2H-AlN, defect pair of Si replacing Al and Mg replacing Al (SiAl–MgAl), charge +1, spin 1/2, about C1 symmetry, nucleus: Al with 4 N at 1.87 to 1.91 Å, 1.91 Å from the atom with the most spin
functional: DD-PBE0 on HSE06 geometries
quadrupole coupling eQVzz/h of ²⁷Al: 5.83 MHz
net spin on the atom (in its Voronoi cell): -0.004 electrons

alpha-Al₂O₃, defect pair of a H interstitial and Ca replacing Al (Hᵢ–Ca_Al), charge +2, spin 1, about C1 symmetry, nucleus: Al with 6 O at 1.80 to 2.12 Å, 5.85 Å from the atom with the most spin
functional: r2SCAN on HSE06 geometries
remark: the sign means little, as η is near 1
quadrupole coupling eQVzz/h of ²⁷Al: -6.17 MHz